| crystal | symmetry | functional | result |
|---|---|---|---|
| Li₂SrGeTe₄ | I4̄2m | r2SCAN+rVV10 | valence-band hole effective mass within the ab plane 0.41 m_e; effective hole mass along the crystallographic c axis 1.1 m_e |
| Ag₉AlS₆ | P1 | r²SCAN | effective mass of holes in a direction inclined at 17° to [11̄1] 1.2 m_e; effective mass of holes in a direction inclined at 3° to [110] 1.5 m_e; effective mass of holes in a direction inclined at 27° to [011] 2.2 m_e |
| Ca₂N₂I | C2/c | r²SCAN | effective mass of holes in the b direction 2.1 m_e; hole effective mass mh* normal to the (001) plane 3.1 m_e; hole effective mass along the a axis 12 m_e |
| C₁₁H₁₂Cl₂N₂S₂ | Fdd2 | r2SCAN+rVV10 | effective hole mass along the crystallographic c axis 3.5 m_e; effective mass of holes in the b direction 13 m_e; hole effective mass along the a axis 21 m_e |
| GaUI6 | C2/m | r2SCAN+rVV10 | hole effective mass at 4 degrees from the crystallographic a direction 1.5 m_e; mh* (4° from c*) 2.0 m_e; effective mass of holes in the b direction 7.8 m_e |
| KNpGeO5 | C2/c | r²SCAN | hole mass 17° off the bc-plane normal 12 m_e; effective mass of holes in the b direction 29 m_e |
| FrCr₃S₅ | C2/m | r²SCAN | mh* (10° from c) 1.6 m_e; effective mass of holes in the b direction 3.9 m_e; hole mass 10° off the bc-plane normal 4.0 m_e |
| N2O | Pnma | r2SCAN+rVV10 | effective hole mass along the crystallographic c axis 2.1 m_e; effective mass of holes in the b direction 6.6 m_e |
| Rb2ReBr5F | I4mm | r2SCAN+rVV10 | valence-band hole effective mass within the ab plane 2.9 m_e; effective hole mass along the crystallographic c axis 1.8 m_e |
| CsGaMo2O8 | P-3m1 | r²SCAN | valence-band hole effective mass within the ab plane 3.0 m_e; effective hole mass along the crystallographic c axis 16 m_e |
| La₃UO₆Cl₃ | P6₃/m | r²SCAN | valence-band hole effective mass within the ab plane 1.8 m_e; effective hole mass along the crystallographic c axis 1.6 m_e |
| brannerite-type zinc metavanadate | - | r²SCAN | hole effective mass at 6 degrees from the crystallographic a direction 0.98 m_e; mh* (6° from c*) 1.4 m_e; effective mass of holes in the b direction 3.8 m_e |
| Mg(NO₃)₂·6H₂O | P2₁/c | r2SCAN+rVV10 | hole mass 2° off the bc-plane normal 16 m_e; effective mass of holes in the b direction 29 m_e |
| LiAl₂(OH)₆Br | P6₃/mcm | r2SCAN+rVV10 | valence-band hole effective mass within the ab plane 6.5 m_e; effective hole mass along the crystallographic c axis 3.7 m_e |
| Tl₆SeS₂ | P31m | r2SCAN+rVV10 | valence-band hole effective mass within the ab plane 1.4 m_e; effective hole mass along the crystallographic c axis 0.41 m_e |
| Na5CuF8 | Cmmm | r²SCAN | effective hole mass along the crystallographic c axis 32 m_e; hole effective mass along the a axis 39 m_e |
| RbMnH₃ | P6₃/mmc | r²SCAN | valence-band hole effective mass within the ab plane 3.9 m_e; effective hole mass along the crystallographic c axis 16 m_e |
| Ba₂PdCl₆ | P2₁/c | r2SCAN+rVV10 | effective hole mass along the crystallographic c axis 2.2 m_e; effective mass of holes in the b direction 5.2 m_e |
| RbCaCrCl₆ | P3̄1c | r2SCAN+U+rVV10 | valence-band hole effective mass within the ab plane 12 m_e; effective hole mass along the crystallographic c axis 23 m_e |
| CaSnCl6 | C2/m | r2SCAN+rVV10 | effective mass of holes in a direction inclined at 17° to [101̄] 2.7 m_e; effective mass of holes in a direction inclined at 16° to [101] 6.2 m_e; effective mass of holes in the b direction 11 m_e |
| CaCr₂S₄ | Imma | r²SCAN | effective mass of holes in the b direction 1.5 m_e; hole effective mass along the a axis 1.9 m_e; effective hole mass along the crystallographic c axis 5.3 m_e |
| Ba₂(NO₃)(OH)₃ | P6̄2m | r²SCAN | valence-band hole effective mass within the ab plane 2.5 m_e; effective hole mass along the crystallographic c axis 1.1 m_e |
| TiCl₂F | Immm | r2SCAN+U+rVV10 | hole effective mass along the a axis 1.3 m_e; effective hole mass along the crystallographic c axis 9.8 m_e |
| BiThNSe₂ | P4/nmm | r2SCAN+rVV10 | valence-band hole effective mass within the ab plane 0.98 m_e |
| CaCoSnO4 | Imma | r2SCAN+U | hole effective mass along the a axis 1.3 m_e; effective mass of holes in the b direction 32 m_e |
| POCl3 | Pnma | r2SCAN+rVV10 | effective mass of holes in the b direction 2.7 m_e; hole effective mass along the a axis 3.5 m_e; effective hole mass along the crystallographic c axis 13 m_e |
| K₄Co(PO₄)₂ | C2/m | r2SCAN+U | mh* (3° from c) 3.2 m_e; effective mass of holes in the b direction 6.5 m_e; hole mass 3° off the bc-plane normal 26 m_e |
| KMnSnCl₅ | C2/c | r2SCAN+U+rVV10 | mh* (3° from c) 0.70 m_e; effective mass of holes in the b direction 4.5 m_e; hole mass 3° off the bc-plane normal 9.4 m_e |
| Rb3Ca2PaS6 | C2/m | r2SCAN+rVV10 | hole effective mass at 6 degrees from the crystallographic a direction 2.7 m_e; effective mass of holes in the b direction 3.0 m_e; mh* (6° from c*) 7.0 m_e |
| Li2PbCeCl8 | P-1 | r2SCAN+rVV10 | effective hole mass along the crystallographic c axis 2.0 m_e; hole effective mass at 8 degrees from the crystallographic a direction 8.9 m_e; hole effective mass mh* at 8° from the b* axis 10 m_e |
| LiGeTaO₅ | C2/c | r²SCAN | hole mass 3° off the bc-plane normal 1.8 m_e; mh* (3° from c) 4.7 m_e; effective mass of holes in the b direction 14 m_e |
| Bi₃InS₆ | P2₁/m | r2SCAN+rVV10 | effective mass of holes in the b direction 0.38 m_e; effective hole mass along the crystallographic c axis 0.44 m_e; hole effective mass along a* 2.8 m_e |